| Crystal | Symmetry | Functional | Plasma energy ħω_p [eV] | Root-mean-square Fermi velocity [×10⁵ m/s] | Bulk resistivity × electron mean free path [×10⁻¹⁶ Ω m²] |
|---|---|---|---|---|---|
| strontium magnesium niobium oxide (Sr4MgNb3O12) | Im-3m | r²SCAN | 2.16 | 2.90 | 31.4 |